Computed values

HSE06 predicts that ordered BeTe0.5Se0.5 in I-42d (elements: Se and Te) has a formation energy E_f of the most favorable Se–Te swap defect of 0.11 eV.